Cu3In2AlO6 (C2/m, #12) by PBEsol (remark: without LO-TO splitting) => highest zone-center phonon 688 cm⁻¹